SiO$_2$(101) (α-cristobalite, 4.9 single silanols/nm²), band of the antisymmetric N-H stretch of NH2 bonded to Hf (one mode per cell) at the reacting site after the step O-HfBr3* + NH3 → O-HfBr2(NH2)* + HBr (earlier: HfBr4 binds at O-H and loses Br as HBr), cell area 1.6 nm² by HSE06-D3(BJ) (remark: not checked against measurements; the product may have lower forms) -> surface-normal component of the infrared intensity per cell 9.3 km/mol